Within r2SCAN, NaCdAlF6 (sodium cadmium aluminum fluoride) (space group #62) is found to have an RMS atomic displacement (Na, a axis, 298 K) of 0.136 Å, a root-mean-square displacement of sodium atoms along b at 298 K of 0.128 Å, a u_rms,∥c(Na, 298 K) of 0.124 Å, an RMS atomic displacement (Cd, a axis, 298 K) of 0.092 Å, a root-mean-square displacement of cadmium atoms along b at 298 K of 0.083 Å and a u_rms,∥c(Cd, 298 K) of 0.105 Å.